DFT results

CaIr₂B₂(111) surface (space group Fddd, orthorhombic) by r²SCAN -> surface energy 1.55 J/m²
Dy2FeN3 (space group Immm) by r2SCAN+U (remark: 4f moments left out) -> net moment 0.00 μB per atom
Rb₃SbS₃(110) surface (space group P2₁3, cubic) by r²SCAN -> surface energy 0.23 J/m²
AlB2-type YB2 (space group P6/mmm), (21-31) surface by r2SCAN+rVV10 -> surface energy 2.22 J/m²
Zr₂CN(01-18) surface (space group R-3m, rhombohedral) by RPBE -> adsorption energy of H by RPBE -0.12 eV, adsorption energy of OH by RPBE -1.10 eV, adsorption energy of H less that of OH by RPBE 0.98 eV
UTcIr₂ (space group P4/mmm, tetragonal) by r²SCAN -> volume 16.1 Å³ per atom
AgCSeO3F3 (space group R-3) by HSE06 -> calculated least direct gap 3.80 eV, calculated band gap with spin-orbit coupling 3.38 eV
CaLaNi17 (space group R3m) by r²SCAN -> energy of formation -0.08 eV per atom